Computed values

compound  symmetry  system  theory  remark  result  observed
Y$_2$Pd$_6$P$_3$  P31m, No. 157  -  SCAN  -  mean density of states in a window of roughly ±0.4 eV centred on E$_F$ 0.406 states/eV per atom  -
ordered Hg$_{0.375}$Zn$_{0.625}$S  Pm, No. 6  neutral missing S atom (site 2 of 8), pure-element reservoirs, 32-atom supercell  r2SCAN+D3(BJ)  doubtful: it includes the strain energy of another functional's geometry  defect formation energy 1.48 eV  -
Mg$_2$SiO$_4$  Cmc2$_1$, No. 36  Ru on the Mg site (4-fold site), substitution level 1/12  DD-r2SCANH  -  calculated max. energy gap near E$_F$ 5.408 eV; calculated energy separation between the highest filled and lowest empty states 5.408 eV  undoped Mg2SiO4 (forsterite, Pnma): band gap = 8.8 eV (298 K, approximate value)
Li3Al2GaO6  Cm  -  HSE  doubtful: it includes the strain energy of another functional's geometry  formation energy referenced to the R3m phases of LiAlO$_2$ and LiGaO$_2$ -2.889 meV/atom  -
ZrTa2SiC4  P3m1  -  PET-OMat-S (machine-learned potential)  -  lowest ω$_{opt}$(Γ) (< 0 if imaginary) 55.66 cm⁻¹  -
BaLa8Ir4  P-1  neutral La interstitial, 26-atom cell  GGA-PBEsol  -  mean density of states in a window of roughly ±0.4 eV centred on E$_F$ 1.023 states/eV per atom  -
SrCaPtCuAl$_4$  Pm, No. 6  -  r2SCAN+SOC  -  mean density of states in a window of roughly ±0.4 eV centred on E$_F$ 0.392 states/eV per atom  -
NbMoN  P3m1, No. 156  (11-20)-oriented surface, 6.2 Å slab  r²SCAN  -  surface formation energy 2.21 J m⁻²  -
Ba4N2F  R-3m  C substituting for N, 1 in 8  r²SCAN  -  substitution energy E$_{sub}$ 3.01 eV  -
HfCrRuAl  F-43m, No. 216  (110)-oriented surface, 11.0 Å slab  r²SCAN  -  net magnetization 0.81 μB per atom  -
Cs$_2$NiCl$_5$  I4mm, No. 107  -  PBEsol+DMFT  -  calculated E$_{gap}$ 0.39 eV  -
Mo2STe3  Pmn21  -  r2SCAN+rVV10  -  a 3.444 Å; b-axis lattice constant 5.954 Å; cell parameter along the c axis 13.97 Å; density 7.037 g/cm^3; average nearest-neighbor distance 2.563 Å; avg. distance from Te to its 3 NNs 2.718 Å  -